DFT results

Calculations on GaAl₄N₅ (gallium aluminum nitride) (#82) with DFT (PBEsol) yield an enthalpy of formation of -1.3 eV/atom.
Calculations on Zn₂GeSiN₄ (#82) with PET-OMat-S (machine-learned potential) yield an enthalpy of formation of -0.5 eV/atom.